Simulation summary

rev-vdW-DF2//r2SCAN+rVV10 predicts that the reaction [C4H12NSi]* + Mo(CO)6 → [C4H12NSi]Mo(CO)5* + CO at a full inhibitor layer of bis(dimethylamino)dimethylsilane (bound by SiMe2(NMe2)2 + H* → SiC4H12N* + C2H7N; 2.1 per nm²), less one molecule per cell, on a-SiO2 slab with 4.1 surface OH per nm² (1.45 nm² periodic slab model) (remark: not checked against measurements; one patch of a glass that a learned potential made; the reference layer relaxed to a lower form; the slab has a lower form) has an energy of the adsorbed products relative to the separated reactants of 0.46 eV and an energy of the separated products relative to the separated reactants of 0.64 eV.

optB88-vdW//rev-vdW-DF2 predicts that the reaction SiF3I* → SiF3* + I* on Mo/Si-terminated tetragonal MoSi2(110) (remark: not checked against measurements) has a reaction energy with each species adsorbed separately of -1.46 eV.

PBE0-D3(BJ) on r2SCAN+rVV10 geometries predicts that the reaction B-O + H2O → B-OH + H-O of one molecule with one B-O bond in borosilicate glass with four B to 15 Si (modelled as Si30B8O72) (at one 1.36 Å bond picked as typical, with the attacked B bonded to 3 O, and the leaving O to 1 B and 1 Si at an angle of 125° to the bond) (remark: the same calculation in r2SCAN+rVV10 missed its lab check on reaction energies; the glass is a bond-switching model) has an energy of reaction from the separated gas molecule and glass, negative when energetically favored of -0.08 eV.

RPBE//rev-vdW-DF2 predicts that the dissociation of Ta(NH3)F4* into Ta(NH3)F3* and F* on N-terminated ε-TaN(10-11) (remark: this method puts whole depositions too far uphill) has a reaction energy with each species adsorbed separately of -0.48 eV.

RPBE//rev-vdW-DF2 predicts that Si3H8* → SiH3SiH2SiH2* + H* on the Ni/Si-terminated NiSi(010) surface (lattice parameters b < a < c) (remark: not checked against measurements; an adsorbate has partly split) has a reaction energy with each species adsorbed separately of -0.50 eV.

r2SCAN+rVV10 predicts that the reaction O-H* + HfCp(NMe2)3 → O-Hf(C5H5)(NMe2)2* + HNMe2 (HfCp(NMe2)3 = (cyclopentadienyl)tris(dimethylamido)hafnium) at a full inhibitor layer of 3-hexyne (bound by hexyne + H* → C6H11*; 2.5 per nm²), less one molecule per cell, on a-HfO2 slab with 6.7 surface OH per nm² (1.19 nm² periodic slab model) (remark: not checked against measurements; includes a rearrangement of the surface; one patch of a glass that a learned potential made) has an energy of the separated products relative to the separated reactants of -1.43 eV.

rev-vdW-DF2//r2SCAN+rVV10 gives the reaction [C5H7O2]* + Hf(MeCp)2Me(OMe) → Me* + [C5H7O2]Hf(MeCp)2(OMe)* (Hf(MeCp)2Me(OMe) = methoxo(methyl)bis(methylcyclopentadienyl)hafnium) at a full inhibitor layer of acetylacetone (enol) (bound by Hacac → C5H7O2* + ½ H2; 2.7 per nm²) on clean (111) surface of copper (1.48 nm² periodic slab model) (remark: not checked against measurements; a product has no bond to the surface, and might desorb) an energy of the adsorbed products relative to the separated reactants of -1.40 eV.

optB88-vdW//rev-vdW-DF2 predicts that the reaction CNH2* → CNH* + H* on Al/Rh-terminated RhAl(110) (remark: not checked against measurements) has a reaction energy with each species adsorbed separately of -0.13 eV.

rev-vdW-DF2 predicts that the reaction Ti(N(CH3)2)2* → Ti(CH3NCH2)(N(CH3)2)* + H* on Si/Ti-terminated C54-TiSi2(131) (axes a < b < c) (remark: this method puts whole depositions too far uphill) has a reaction energy with each species adsorbed separately of 0.17 eV.

r2SCAN+rVV10 gives the etch step (*Si)GeCl3 → *SiCl + GeCl2(g) (GeCl2 leaving; once the site has reacted with 2 HCl) on (100) surface of Si0.5Ge0.5 in the 2×1 reconstruction with one Cl at each end of every dimer (initial-state bond distances at the Ge site: 2.15, 2.16 and 2.16 Å to Cl, 2.45 Å to Si, with two of these bonds (2.16, 2.45 Å) breaking, surface cell of 1.22 nm²) (remark: this method missed its lab check on desorption; includes the strain of a crowded layer; may include the relief of strain in an etched pit; one random arrangement of the alloy) a reaction energy to separated products of 0.21 eV and a desorption energy of the gas-phase product of 0.34 eV.

rev-vdW-DF2 predicts that the reaction SiH2Cl2* → SiHCl2* + H* on Si-terminated CoSi2(111) precovered with 16.1 Si per nm² (1.12 nm² cell) (remark: not checked against measurements) has a reaction energy with each species adsorbed separately of -0.82 eV.

rev-vdW-DF2 predicts that the surface reaction AlI* ⟶ Al* + I* on the Al/Sc-terminated Al3Sc(111) slab (remark: this method puts whole depositions too far uphill) has a reaction energy with each species adsorbed separately of -0.26 eV.

optB88-vdW//rev-vdW-DF2 predicts that the reaction Al(CH3CH(CH2)CH3)3* + Ni(tmeda)Cl2* → Al(CH3CH(CH2)CH3)3Cl* + Ni(tmeda)Cl* on Al/Ni-terminated NiAl(110) (tmeda: tetramethylethylenediamine) (remark: this method puts whole depositions too far uphill) has a reaction energy with each species adsorbed separately of -0.98 eV.

rev-vdW-DF2 predicts that the reaction RuO(dmpd)* → RuO* + dmpd* on Ru(0001) (dmpd: 2,4-dimethylpentadienyl) (remark: this method puts whole depositions too far uphill) has a reaction energy with each species adsorbed separately of -0.04 eV.

RPBE//rev-vdW-DF2 predicts that the reaction Co(CH3CH(CH2)CH3)Cl* → Co(CH3C(CH2)CH3)Cl* + H* on Al/Co-terminated CoAl(110) (remark: this method puts whole depositions too far uphill; the program warned about an electronic state) has a reaction energy with each species adsorbed separately of -0.73 eV.

r2SCAN+rVV10//rev-vdW-DF2 gives Cl abstraction from SiClOC(CH3)(CHC(CH3)(O))* by the Ru/Si-terminated CsCl-type RuSi(110) surface to give SiOC(CH3)(CHC(CH3)(O))* and Cl* (remark: not checked against measurements) a reaction energy with each species adsorbed separately of 0.79 eV.

ωB97M-V//r2SCAN+rVV10 predicts that the reaction N-H* + SiH2I2 → N-SiH2I* + HI on a-Si3N4 with an areal density of 4.3 per nm² for NH2 and 4.3 per nm² for NH (1.16 nm² periodic slab model) (remark: not checked against measurements; its edge-sharing tetrahedra may be unusually reactive; one patch of a glass that a learned potential made; the adsorbed by-product has given its proton to another atom; the slab has a lower form) has an energy of the adsorbed products relative to the separated reactants of -1.52 eV and a by-product desorption energy of 1.12 eV.

rev-vdW-DF2 predicts that the reaction Rh(Me-amd)* → Rh(CH3NC(CH2)NCH3)* + H* on Si-terminated MnP-type RhSi(011) (axes b < a < c) (Me-amd: N,N'-dimethylacetamidinate) (remark: this method puts whole depositions too far uphill) has a reaction energy with each species adsorbed separately of 0.24 eV.

RPBE//rev-vdW-DF2 predicts that the reaction SiCl* → Cl* + Si* on Co(0001) (remark: not checked against measurements) has a reaction energy with each species adsorbed separately of 0.31 eV.

rev-vdW-DF2 predicts that the reaction Ir(MeCp)(chd)* + O* → Ir(cyclo[CH2CHCHCHCHCH])(MeCp)* + OH* on Ir(111) (chd: 1,3-cyclohexadiene) (remark: this method puts whole depositions too far uphill) has a reaction energy with each species adsorbed separately of -2.57 eV.

rev-vdW-DF2//r2SCAN+rVV10 gives the reaction EtI → I* + C2H5* (EtI = iodoethane) on clean (110) surface of molybdenum (1.12 nm² periodic slab model) (remark: not checked against measurements) an energy of the adsorbed products relative to the separated reactants of -3.37 eV.

RPBE//rev-vdW-DF2 predicts that the reaction SiBr2I2* → SiBrI2* + Br* on Si-terminated TiSi(210) (axes b < c < a) (remark: not checked against measurements; an adsorbate has partly split) has a reaction energy with each species adsorbed separately of -0.97 eV.

r2SCAN+rVV10//rev-vdW-DF2 gives the reaction CNH(a) → CN(a) + H(a) on PtSi(011), Si termination, b < a < c axis convention (remark: not checked against measurements) a reaction energy with each species adsorbed separately of -1.23 eV.

rev-vdW-DF2 gives the reaction MoOI* → MoO* + I* on Si-terminated Mo3Si(110) (remark: this method puts whole depositions too far uphill) a reaction energy with each species adsorbed separately of 0.58 eV.